First-principles data

crystal	case	functional	distance between Mo and its 4 nearest Si neighbours [Å]
c-Si	substitutional molybdenum dopant, net charge: -1, unpaired electrons: 1	DFT-r2SCAN	2.41